Calculated properties

formula, space group, functional, theoretical E_g [eV]
BaZnIn₃, "I4̄m2, No. 119", HISS, 0.00
AgAlSiO₄, "I4̄, No. 82", DSH, 6.06